A B-on-C substitution next to a Ge-on-Si substitution in 4H-SiC (in its lowest form at each charge) was studied in DFT-HSE06 (remark: the spin is unsure; a charge isn't stable at this strain; not checked against measurements), where its defect level E(+1/0) − E_v, (001) biaxial strain of +2% equals -0.022 eV.
A Sc-on-Mg substitution next to an O vacancy in cubic MgO (magnesium oxide) in #225 (in its lowest form at each charge) was studied in DFT-r2SCAN (remark: the pair may not be bound; not checked against measurements), where its (+2/+1) thermodynamic transition level above the valence band edge equals 2.48 eV, its shift per unit pressure of the (+2/+1) defect level measured from the valence band edge, E_T − E_V equals -15 meV/GPa and its ∂(E_CBM − ε(+2/+1))/∂P equals 76 meV/GPa.
Within r2SCAN ΔSCF on r2SCAN+rVV10 geometries, a C atom (in C6H8N, which has no bond to the surface; bonded to H and 2 C; one of 5 alike) of reacted aniline (turned into C6H8N (with H from the slab, with no bond to the surface)) on GaN(0001), with OH on three in four of the top Ga atoms and H2O on the rest (coverage 0.95 per nm²) (remark: not checked against measurements; the slab has an unscreened polarization field; the surface is metastable, as it has a lower form; other products may be lower) is found to have a C 1s BE shift vs. C bound to H and 2 C in aniline vapor, averaged over 5 such atoms of 0.33 eV, an initial-state part of the C 1s shift (relative to C bonded to H and 2 C in gaseous aniline, a mean over 5 such atoms) of 1.10 eV and a final-state (screening) part of the C 1s shift (relative to C bonded to H and 2 C in gaseous aniline, a mean over 5 such atoms) of -0.77 eV.
an M-phase (P21/c) ZrO2 (001) film with 6 layers of metal ions and vacuum on both sides (2×1 cell, bare, doped with 1 N for O and 1 F for O per 54 Å² cell, dopants in the outermost cation layer) was studied in one-shot HSE06 on r2SCAN+rVV10 orbitals and geometries (remark: not checked against measurements), where its E_sol, N from HF and NH3, H2O given off equals 0.910 eV per N.